Calculated properties

crystal	symmetry	system	functional	remark	result
W₃TaS₂Se₆	No. 156	N substituting for S (site 2 of 2), 1 in every 6 substituted	r2SCAN+D3(BJ)	-	near-Fermi-level density of states (DOS, window half-width ≈ 0.4 eV) 0.240 states/eV per atom
Al₂CuNiCo	No. 156	Au substituting for Cu, 1 in every 6 substituted	SCAN+rVV10	-	near-Fermi-level density of states (DOS, window half-width ≈ 0.4 eV) 0.573 states/eV per atom
ordered Ta₀.₆₂₅Nb₀.₃₇₅C	No. 166	-	r²SCAN	-	near-Fermi-level density of states (DOS, window half-width ≈ 0.4 eV) 0.326 states/eV per atom
Ir₄MnCa₂P₃	No. 115	-	r²SCAN	not the ground state	near-Fermi-level density of states (DOS, window half-width ≈ 0.4 eV) 0.446 states/eV per atom; spin polarization near the Fermi level 4.44 %; largest local magnetic moment (spin contribution) 3.725 μB
BaSr2CrF8	P-1	neutral Sr vacancy, 36-atom cell	LDA+U	-	theoretical largest energy gap near the Fermi level 2.401 eV; theoretical energy of the lowest unoccupied state relative to the highest occupied state 2.401 eV
Bi₂Pt₃Se₂	No. 199	Pb substituting for Pt, 1 in every 12 substituted	r²SCAN	-	lattice parameter a 8.719 Å; mean distance between the dopant and its 2 nearest neighbours 2.858 Å; per-atom volume change ΔV/V_0 3.929 %
La2Ag4ZnAl3	C222	Si substituting for Al (4-fold site), 1 in 9	HSE	-	near-Fermi-level density of states (DOS, window half-width ≈ 0.4 eV) 0.513 states/eV per atom
ordered Hg₀.₅Zn₀.₅O	No. 166	-	GGA-PBEsol	-	theoretical band gap 0.62 eV